{"formula": "tetragonal GdZnAsO (100)", "sg": "P4/nmm, tetragonal", "case": "5.9 Å film", "xc": "DFT-HSE06", "largest spin moment on one atom [μB]": 6.855}
{"formula": "tetragonal HfRh2Ga", "sg": "I4/mmm, tetragonal", "case": "neutral Hf vacancy (V(Hf)), 32-atom cell", "xc": "DFT-r2SCAN", "density of states within about 0.4 eV of the Fermi level [states/eV per atom]": 0.342}
{"formula": "triclinic BaCoP2O7", "sg": "P-1, triclinic", "case": "O-site N (N(O)) (site 2 of 7), 7.14% N", "xc": "DFT-HSE06", "lattice constant a [Å]": 5.296, "lattice constant b [Å]": 7.567, "lattice constant c [Å]": 7.607, "mean distance from the doped site to its nearest neighbour [Å]": 1.623, "change in volume per atom [%]": 0.303}
{"formula": "monoclinic Na2YScSe4", "sg": "P2/m, monoclinic", "case": "neutral antisite Y on the Na sublattice (Y(Na)) (site 1 of 2), 32-atom cell, from the pure elements", "xc": "DFT-HSE06", "remark": "doubtful: it includes the strain energy of another functional's geometry", "formation energy [eV]": 0.15}
{"formula": "hexagonal Zr3GeN2", "sg": "P63/mmc, hexagonal", "case": "Zr-site Mo (Mo(Zr)) (3-fold site), 1 in 18", "xc": "DFT-PBEsol", "substitution energy [eV]": 2.05}
{"formula": "Mg3TiRh4", "sg": "R-3m", "case": "neutral Rh-on-Ti antisite, 32-atom cell", "xc": "DFT-r2SCAN", "density of states within about 0.4 eV of the Fermi level [states/eV per atom]": 0.526}
{"formula": "orthorhombic Ba2GaAsP", "sg": "Pmmn, orthorhombic", "xc": "SevenNet-0 (machine-learned potential)", "remark": "without LO-TO splitting", "highest zone-center phonon [cm⁻¹]": 211}
{"formula": "L10 VIr", "sg": "P4/mmm, tetragonal", "xc": "optB88-vdW", "density of states within about 0.4 eV of the Fermi level [states/eV per atom]": 1.083}